PBE+D3(BJ) predicts that BaZn2Sn2 (P4/nmm, No. 129) (biaxial ε∥ = +1%, (001) plane) (remark: doubtful) has a N(E) within ~0.2 eV of EF of 0.301 states/eV per atom. PBE+D3(BJ) gives P4S3Se3 (Cm) (-1.2% biaxial strain in the (001) plane) (remark: doubtful) a N(E) within ~0.2 eV of EF of 0.087 states/eV per atom. DFT-LDA gives Ti2ZrMoC4 (C2/m) a N(E) within ~0.2 eV of EF of 0.348 states/eV per atom. rev-vdW-DF2 gives WTaSe2Te2 (P3m1, No. 156) a N(E) within ~0.2 eV of EF of 0.537 states/eV per atom. GGA-PBE gives aluminium antimonide (Cmcm, No. 63) (uniaxially strained by +3% along [010], zero transverse strain) a N(E) within ~0.2 eV of EF of 0.419 states/eV per atom and a stress along the uniaxial loading direction (positive for tension) of 1.000 GPa. PBE+D3(BJ) gives ordered HfBr1.5Cl1.5 (Cm, No. 8) a N(E) within ~0.2 eV of EF of 0.671 states/eV per atom. GGA-PBE gives Sr2HfRuO6 (P4/mmm) (at 2.5 GPa) a N(E) within ~0.2 eV of EF of 0.469 states/eV per atom. r2SCAN meta-GGA gives B2 TiRu (Pm-3m, No. 221) (external pressure of 7.5 GPa) a N(E) within ~0.2 eV of EF of 0.224 states/eV per atom and a Fermi velocity averaged over the Fermi surface of 7.732 10⁵ m/s.